2×1 reconstruction of the clean Si(001) surface, reaction GeH3SiH3(g) → GeH3* + SiH3* (dissociative adsorption; the two halves go to opposite ends of two neighbouring dimers) at whichever two nearby dimer atoms give the lowest path (bare Si and bare Si), in-plane supercell area 2.36 nm² by RPBE//r2SCAN+rVV10 (remark: not checked against measurements) -> adsorption energy before reaction (negative if bound) 0.06 eV, reaction energy relative to the separated reactants, product at the best site found -1.76 eV